Simulation summary

Q: What does HSE06-D3(BJ)//r2SCAN+rVV10 give for a neutral Ga atom on Si's site in clean Si(001)-2×1, with its top two layers of Ge (2.36 nm² cell) (remark: r2SCAN+rVV10 missed its lab check; its electronic state is in doubt)?
A: The segregation energy from layer 9 to layer 3 (between dimer rows), negative if favorable is -0.50 eV, the segregation energy from the ninth to the fourth atomic layer (between the dimer rows), negative if favourable is -0.31 eV, the segregation energy from the ninth to the fourth atomic layer (under a dimer row), negative if favourable is -0.17 eV and the energy of the atom in the sixth layer relative to the ninth layer is -0.08 eV.

Q: What does rev-vdW-DF2//r2SCAN+rVV10 give for a neutral Sn atom on Si's site in clean 2×1-reconstructed Si(001) with two top layers of Ge (lateral cell area of 2.36 nm²) (remark: r2SCAN+rVV10 missed its lab check)?
A: The segregation energy from layer 9 to layer 3 (between dimer rows), negative if favorable is -0.32 eV, the segregation energy from the ninth to the fourth atomic layer (between the dimer rows), negative if favourable is -0.16 eV, the segregation energy from the ninth to the fourth atomic layer (under a dimer row), negative if favourable is -0.02 eV and the energy of the atom in the sixth layer relative to the ninth layer is -0.04 eV.